DFT results

formula; symmetry; functional; result
orthorhombic Ba2Mg3Bi4; Cmce; r2SCAN+rVV10; "average QTAIM atomic volume of Ba 28.6 Å3; average QTAIM atomic volume of Mg 8.7 Å3; average QTAIM atomic volume of Bi 49.0 Å3"
orthorhombic TiZn3; Pmmn; r²SCAN; "average QTAIM atomic volume of Ti 11.7 Å3; average QTAIM atomic volume of Zn 15.8 Å3"